Compound & Space group & Method & Result \\
\hline
Ta$_{4}$N & P2$_{1}$/c, no. 14 & r2SCAN & E$_{f}$ -0.62 eV/atom \\
Fe$_{3}$Si$_{4}$ & R$\bar{3}$m, no. 166 & the learned potential PET-OMATPES, at its own relaxed structure and not DFT's & MLIP-relaxed volume 11.14 Å³/atom; formation energy ΔE$_{f}$ with structures relaxed and evaluated by a machine-learned interatomic potential -0.190 eV/atom; formation energy with respect to competing phases, with relaxations and energies from the same ML interatomic potential 78 meV/atom \\